Simulation summary

Compound	Space group	Functional	Density [g/cm³]
BaAgTe2S4	I-42m	r2SCAN+rVV10	5.22
Mn2P4O13	C222_1	r2SCAN+U	3.27
V12RhAl3	Pmmm	r2SCAN meta-GGA	6.09
Pu(BH4)3	Fm-3c	r2SCAN meta-GGA	2.66
RhAl6	Cmcm	r2SCAN meta-GGA	4.04
La3Ag2Sn	Cmmm	r2SCAN meta-GGA	7.18
Ga2TiF6	P-3m1	r2SCAN+U+rVV10	3.34
Sr2MgPd4Bi3	P-4m2	r2SCAN+rVV10	8.62